Simulation summary

r2SCAN+rVV10//rev-vdW-DF2 run on Ru(PF3) adsorbed on Ru(0001) precovered with 9.8 O per nm², 1.02 nm² cell (remark: the same calculation in rev-vdW-DF2 missed its lab check on clean surfaces; a bond is so stretched that an adsorbate may be little more than its pieces; a ligand is bound by another atom than usual) finished: E_ads − E_ads(clean surface), positive if weaker = 1.06 eV
PBEsol run on hydroxylated bixbyite In2O3(111), with 3.4 bridging OH per nm², band of the In-O stretch of OH bonded to Hf and In (mixed with the skeletal bend at Hf bonded to three Cl and two O; skeletal bend at OH bonded to three In; one mode per cell) at the reacting site after the step O-H* + HfCl4 → O-HfCl3* + HCl, 1.8 nm² cell (remark: such values missed their lab check in r2SCAN+rVV10; the product may have lower forms; less sure, as it couples to atoms that were held) finished: ν̃_harm = 387 cm^-1
PBEsol run on 180° wall with an (110) wall plane in the polar o-phase (Pca2_1) of ZrO2, with the tetragonal pattern reversed and the polar layers shifted by half a cell (remark: not checked against measurements; the cell's two walls differ) finished: domain wall formation energy (DWE) = 414.5 mJ/m², barrier for rigid one-step wall motion, O staying in its cation tetrahedron = 213.8 mJ/m²
PBE0-D3(BJ)/SMD//B3LYP-D4 run on aqueous cleavage of the In-O bond of In(OH)2(H2O)-OZn(OH)(H2O)2 (a cluster model of an oxide of In, Ga, Zn or Sn, such as IGZO or ITO) by H2O2 (keeping its O-O bond), plus 3 explicit H2O, etchant conc. 1 M, route beginning with attachment of the incoming group to the metal (remark: this method missed its lab check; includes the metal's uptake of water; the metal may hold too few waters; forms with a further bridge, which can be much lower, were left out) finished: ΔG of the reactant complex vs. separated reactants (25 °C) = -8.4 kJ mol⁻¹, relative Gibbs energy of TS1 (In-O formation, 25 °C, separated reactants taken as zero) = 7.1 kJ mol⁻¹, relative free energy ΔG of IM1 at 25 °C (bond still intact, new ligand other than water at the metal centre, separated reactants taken as zero) = 0.5 kJ mol⁻¹, ΔG‡(TS2, H transfer) measured from the separated reactants at 25 °C = -0.8 kJ mol⁻¹, ΔG(separated reactants → Int2) at 25 °C, with the bond still intact and a new ligand other than water on the metal = -7.3 kJ mol⁻¹, ΔG(separated reactants → H-transfer TS3) at 25 °C = 13.8 kJ mol⁻¹
r2SCAN+rVV10 run on rearranged bare monoclinic HfO2(001) after adsorption of 5.7 HCl/nm², simulation cell with a 1.05 nm² cross-section parallel to the surface (remark: a rebuilt layer, which a real surface needn't reach) finished: HOMO level of the slab's upper half relative to vacuum = -7.57 eV, local LUMO energy in the slab's upper half (vacuum level as zero) = -3.25 eV
r2SCAN + SOC + Boltzmann transport with a constant mean free path run on Ga2Hf in I4_1/amd, crystal structure from r2SCAN (remark: the same calculation in r2SCAN missed its lab check; a component's sign depends on the scattering that is assumed) finished: ordinary Hall effect (OHE) coefficient in a weak a-axis magnetic field at 295 K (negative for electrons) = 0.473 ×10⁻¹⁰ m³/C, ordinary weak-field Hall coefficient at 295 K with the field along the c axis (negative for electron-like carriers) = -0.202 ×10⁻¹⁰ m³/C, directional mean of the ordinary Hall coefficient for ωcτ ≪ 1 at 295 K (RH < 0 for electrons) = 0.248 ×10⁻¹⁰ m³/C
r2SCAN on r2SCAN+rVV10 geometries run on bare RuAl(110) surface, surface Ru atom (bonded to 6 Al and 4 Ru, and to Cl of the adsorbate; 0.1 Å above the adsorbate-free surface's top heavy atom; one of 2 alike) beside reacted AlMeCl2 (split into CH3AlCl (on Ru) and Cl (on Al and Ru)), adsorbate coverage of 1.00 per nm² (remark: other products may be lower) finished: initial-state Bader charge of Ru (no core hole) = -1.54 e, Bader charge of Ru with the core hole (hole charge included) = -1.40 e
PBEsol run on pseudomorphic Ru film on Ir(110) (remark: the same calculation in r2SCAN+rVV10 missed its lab check on wetting) finished: ΔE per atom for adding monolayer 1 from unstrained bulk metal (< 0 for wetting) = 0.03 eV, energy per atom to add ML 2, referenced to strain-free bulk metal = 0.10 eV, energy per atom to add ML 3, referenced to strain-free bulk metal = 0.04 eV, change in surface energy on adding the first monolayer, relative to the bulk metal = 0.05 J/m2, −E_ads per atom for the first monolayer, relative to free atoms (positive = bound) = 7.74 eV, burial energy per atom of the first monolayer, below the substrate's top layer = -0.07 eV
transition-state theory on optB88-vdW//r2SCAN+rVV10 (no better than guessing on published processes) run on Mo(110) (bare) against a-Si3N4 terminated by NH2 at 4.3 per nm² and NH at 4.3 per nm², initial uptake of bis(ethylbenzene)molybdenum after the inhibitor ethanol (100 Pa; a full layer wherever it stays), gas-phase precursor at a pressure of 10 Pa (remark: r2SCAN+rVV10 missed its lab check on sticking probabilities; first steps on ideal surfaces, not a film's selectivity; one patch of a glass that a learned potential made; the slab has a lower form; this approach missed its lab check on selectivity; uptake on Mo(110) is rough; uptake on Si3N4 is rough) finished: log10 of the Mo(110)/Si3N4 uptake rate ratio at 150 °C = 3.0, log10 of the Mo(110)/Si3N4 uptake rate ratio at 250 °C = 2.6, log10 of the Mo(110)/Si3N4 uptake rate ratio at 350 °C = 2.3
ωB97M-V//ωB97X-D3(BJ) run on gas-phase dissociation ZrH(NHMe)3⁻ → ZrH(NHMe)2⁻ + NHMe (remark: not checked against measurements; the ion is at best metastable) finished: reaction energy for dissociation at 0 K = 3.63 eV
CCSD(T)//ωB97X-D3(BJ) run on electron-attachment-induced NH2 loss from gas-phase SnF(NH2) giving SnF⁻ (remark: not checked against measurements) finished: Eth (thermochemical, 0 K) = 2.25 eV
CCSD(T)//ωB97X-D3(BJ) run on gas-phase electron-impact dissociative ionization GeHF + e⁻ → F⁺ + GeH + 2e⁻ (remark: not checked against measurements) finished: Eth (thermochemical, 0 K) = 22.61 eV
RPBE//rev-vdW-DF2 run on splitting of Sc(C2H4)Br2* into ScBr2* + C2H4* on the mixed aluminum/scandium-terminated Al3Sc(111) surface finished: forward barrier Ea,fwd, referenced to the adsorbed reactant = 0.28 eV
optB88-vdW//rev-vdW-DF2 run on Ti(C2H5)(CH3)Cl2* + H* → Ti(CH3)Cl2* + C2H6* on γ-TiAl(110) (Al termination) (remark: this method puts whole depositions too far uphill) finished: reaction energy at infinite separation of the adsorbed species = 0.16 eV
rev-vdW-DF2 run on CHC on Si-terminated NiSi2(111) finished: closest C(ads)–Si(surf) contact = 1.84 Å, closest C(ads)–Ni(surf) contact = 2.02 Å, C–C bond distance in the adsorbate = 1.34 Å, intramolecular C–H bond length of the adsorbed species = 1.09 Å
transition-state theory on optB88-vdW//r2SCAN+rVV10 run on amorphous SiO2 surface model with OH at 4.1 nm⁻² and a bound Mo(CO)5 species produced from Mo(CO)6 with loss of CO, H2 adsorbed, cell footprint 1.45 nm² (remark: not checked against measurements; one patch of a glass that a learned potential made; the slab has a lower form) finished: Arrhenius parameter Ea of molecular desorption at 250 °C = 0.01 eV, lg(k_des/s⁻¹), molecular desorption, T = 150 °C = 11.2, lg(k_des/s⁻¹), molecular desorption, T = 250 °C = 11.2, lg(k_des/s⁻¹), molecular desorption, T = 350 °C = 11.2, lg(k_des/s⁻¹), molecular desorption, T = 450 °C = 11.2